Calculated properties

* protonolysis reaction NbCl5 + HN(CH3)2 → Nb(N(CH3)2)Cl4 + HCl in the gas phase: ωB97X-D3(BJ) reaction entropy at 298 K and 1 bar -7.4 J/(mol K), zero-point contribution to the reaction enthalpy -12.8 kJ/mol